First-principles data

TPSS predicts that TiHfV2N4 in P3m1, trigonal has a computed electronic band gap of 0.00 eV. BLYP+D3 predicts that La3H2FCl6 in Cm, monoclinic has a computed electronic band gap of 3.87 eV. HSE06 predicts that Ti3N in Cmmm (on the lattice of Ti3O) has a computed electronic band gap of 0.00 eV. HSE06 gives NbMnTe4 in P2/m, monoclinic a computed electronic band gap of 0.00 eV.